When AsMoO6Sr [P312, no. 149] is calculated with PBEsol, the DOS within ~0.2 eV of E_F is 0.294 states/eV per atom, the Voigt–Reuss–Hill shear modulus is 43.22 GPa, the E_VRH is 113.5 GPa, the c11 is 236.1 GPa, the c12 is 125.5 GPa and the c13 is 48.13 GPa.